Calculated properties

Formula, Symmetry, Theory, Remark, Formation enthalpy [eV atom⁻¹]
ordered Pb2SnSe2.5Te0.5, P3m1, r²SCAN, doubtful: it includes the strain energy of another functional's geometry, -0.54
Mg2PbHg4Se7, R3m, SG4, -, -0.45
Tl2AuI3Br2, P-1, HSE, -, -0.54
AgCu3, Pmmn, LDA, doubtful: it includes the strain energy of another functional's geometry, 0.07
ordered Hf0.25Zr0.5Ti0.25N, C2, r2SCAN+SOC, doubtful: it includes the strain energy of another functional's geometry, -1.90
Y2PbSi, Amm2, optB86b-vdW, -, -0.62
BaSrAu3Al4As, Pmm2, r2SCAN+SOC, -, -0.69
ordered In1.5Al0.5NAs, Cm, GGA-PBEsol, -, -0.17